At the DD-PBE0 on HSE06 geometries level, Ru on In's site in bixbyite In2O3 (space group Ia-3) (charge +1, spin 1, on the In site with 6 O at a mean 2.18 Å, about Ci symmetry, nucleus: In with 6 O at 2.12 to 2.29 Å, 3.34 Å from the atom with the most spin, mean of 2 alike) (remark: the sign means little, as η is near 1) shows a quadrupole coupling eQVzz/h of ¹¹⁵In of -134 MHz.
At the PBEsol on HSE06 geometries level, the In_Hf-Sn_Hf complex in baddeleyite-type hafnium oxide (charge 0, spin 1/2, about C1 symmetry, nucleus: In with 7 O at 2.10 to 2.38 Å, part of the defect, 2.22 Å from the atom with the most spin) (remark: a lower, rearranged state exists) shows a quadrupole coupling eQVzz/h of ¹¹⁵In of 90.3 MHz and a net spin on the atom (in its Voronoi cell) of -0.004 electrons.
According to PBEsol on HSE06 geometries, the In_Ga-Mg_Ga complex in β-gallium oxide (space group #12) (charge +1, spin 1, on the Ga site with 6 O at a mean 2.00 Å and the Ga site with 6 O at a mean 2.00 Å, about C1 symmetry, nucleus: In with 6 O at 2.07 to 2.20 Å, part of the defect, 3.66 Å from the atom with the most spin) has a quadrupole coupling eQVzz/h of ¹¹⁵In of 113 MHz and a net spin on the atom (in its Voronoi cell) of 0.001 electrons.
According to r2SCAN on HSE06 geometries, the V_O defect in IGZO (space group #10) (Ga and Zn ordered in rows, charge +1, spin 1/2, on the O site with 3 In and 1 Zn at a mean 2.12 Å, about Cs symmetry, nucleus: In with 5 O at 2.12 to 2.20 Å, with the most spin) (remark: this charge is never the stable one) has a quadrupole coupling eQVzz/h of ¹¹⁵In of 165 MHz and a net spin on the atom (in its Voronoi cell) of 0.140 electrons.